Calculated properties

MgZrNi2Bi2 [I-42d]
functional: r2SCAN shifted to the HSE06 gap + spin-orbit coupling
calculated onset above band gap: 0.28 eV
onset of direct absorption at 10 per μm: 0.90 eV
direct absorption at 589 nm: 47 per μm
efficiency of an ideal solar cell 0.5 μm thick by direct absorption: 5.2 %